First-principles data

DFT-HSE06 run on Sr2MgWO6 in I4/m, temperature: 300 finished: phonon thermal conductivity along c at room temperature from Boltzmann transport calculations with the HSE06 hybrid functional = 2.52 W/m·K
r2SCAN+rVV10 run on Hf2NbIn in P4/mmm finished: bulk modulus = 119 GPa
HSE06, with r2SCAN's spin-orbit correction run on Ca3SbN in P6_3/mmc, wavelength: 980, thickness: 1500, diameter: 30, bias: 3, gap: HSE06, bands: semilocal finished: computed band gap energy Eg of the photodiode material = 1.61 eV
r2SCAN+U run on Ni4TiGeO8 in R3m finished: crystallographic density Dx = 5.54 g cm⁻³
r2SCAN+U with the gap of HSE06, with independent particles run on Ca3Mn2WO9 in P2_1/c finished: extinction coefficient κ of the film at a wavelength of 365 nm = 0.44, n_film(365 nm) = 2.10
DFT-r2SCAN run on TaV2C2 in R-3m finished: absolute ratio of negative- to positive-Grüneisen mode contributions to thermal expansion at room temperature, calculated with r²SCAN = 0.00 %, fully quasi-harmonic mean linear thermal expansivity at room temperature computed with r2SCAN = 5.4 ×10⁻⁶ K⁻¹
DFT-HSE06 run on SrCa2O3 in P-3m1 finished: total magnetic moment per atom = 0.00 μB/atom
HSE06, on the structure from r2SCAN+U, of the electrons alone, at long wavelengths run on Zn2Fe3CrO8 in R-3m finished: birefringence = 0.013, index of refraction (n) = 2.156
r2SCAN+U run on Mn2Ge3O8 in P4_332 finished: total magnetic moment per atom = 0.00 μB/atom
DFT-r2SCAN run on NiBe2 in Fddd finished: RMS Fermi velocity vF,rms = 5.98 10⁵ m/s
phonons alone in PBEsol, at 300 K run on B2 PdBe in Pm-3m finished: electron mean free path at room temperature = 12.8 nm
DFT-r2SCAN run on Fe5Ir3 in Cmmm finished: crystallographic density Dx = 13.47 g cm⁻³, formation energy with respect to competing phases = 10 meV atom⁻¹, atomisation energy per atom = 5.75 eV per atom, electronic density of states at the Fermi level N(EF) = 0.30 per eV per atom
r2SCAN, with independent particles run on Ga7Ge2 in P-31m finished: extinction coefficient κ of the film at a wavelength of 248 nm = 3.07, n_film(248 nm) = 0.24
DFT-r2SCAN run on perovskite YRuO3 finished: crystallographic density Dx = 6.91 g cm⁻³, formation energy with respect to competing phases = 76 meV atom⁻¹, atomisation energy per atom = 6.23 eV per atom
r2SCAN+rVV10 run on IrGeAs in Pmn2_1 finished: total magnetic moment per atom = 0.00 μB/atom
DFT-HSE06 run on Mn2VO5 in Pnma finished: computed bandgap = 1.19 eV
DFT-r2SCAN run on RhPtZn3Sn2 in P6_3/mmc finished: width of the spectral range with hyperbolic behavior = 0.00 eV, CIELAB chroma = 3, lightness index L* = 75, a* (+ red, − green) = 3, colour coordinate b* = -1, lowest plasma energy Ep over electric-field directions = 4.41 eV
an optimally tuned hybrid (PBE-based) run on MgGaF5 in C2/c finished: SR exact-exchange weight from optimal tuning = 45.4 %, Wannier spread Ω of the orbital used for tuning = 0.58 Å²
Boltzmann equation in the hybrid HSE06 run on GeSi2O6 in C2, temperature: 300 finished: average lattice thermal conductivity at room temperature from the Boltzmann transport equation (HSE06) = 4.98 W/m·K, min. principal κL (300 K, BTE, HSE06) = 3.66 W/m·K, ratio of κL along the most conductive direction to that along the least conductive at room temperature (Boltzmann transport, HSE06) = 1.86, average phonon linewidth-to-frequency ratio at room temperature from the Boltzmann transport equation with HSE06 = 2.14 %, coherence (tunnelling) conductivity normalised to total κL at room temperature (HSE06 + BTE) = 5.83 %
Boltzmann equation in the hybrid HSE06 run on TlBa2FeO5 in Cmc2_1 (remark: without scattering by spins) finished: ratio of κL along the most conductive direction to that along the least conductive at room temperature (Boltzmann transport, HSE06) = 2.85, min. principal κL (300 K, BTE, HSE06) = 0.99 W/m·K, Tr(κph)/3 at room temperature at the HSE06 level = 1.65 W/m·K
DFT-r2SCAN run on Cr23C6-type Co20Al3B6 finished: crystallographic density Dx = 7.83 g cm⁻³, formation energy with respect to competing phases = 34 meV atom⁻¹, atomisation energy per atom = 5.11 eV per atom, electronic density of states at the Fermi level N(EF) = 0.86 per eV per atom
BSE on r2SCAN run on Sr3AlO4F in I4/mcm finished: fluorine K-edge XANES linear dichroic signal = 3.02 Mb, BSE core-exciton binding energy of the first F K-edge peak = 0.4 eV
r2SCAN+U run on orthorhombic VPO4 in Cmcm (remark: without scattering by spins) finished: κph,a (600 K, r2SCAN+U BTE) = 11.91 W/m·K, lattice thermal conductivity along the b axis at 600 K (BTE, r2SCAN+U) = 9.09 W/m·K, phonon thermal conductivity in the c direction at 600 K from the BTE with r2SCAN+U force constants = 8.54 W/m·K, lattice thermal conductivity along the most conductive direction at 600 K (BTE, r2SCAN+U) = 11.91 W/m·K, r2SCAN+U BTE mean phonon thermal conductivity at 600 K neglecting phonon-isotope scattering = 9.85 W/m·K
DFT-r2SCAN run on Ba8Nb7O24 in P-3m1 finished: spin polarization P of the electric current (P < 0 for minority spin) = 0.00 %, lowest plasma frequency ωp along any direction = 0.04 eV, maximum plasma frequency over all directions = 2.46 eV, resistivity × mean free path (ρλ) = 62.8 10⁻¹⁶ Ω m², ρλ along the best axis = 41.9 10⁻¹⁶ Ω m², RMS Fermi velocity vF,rms = 4.88 10⁵ m/s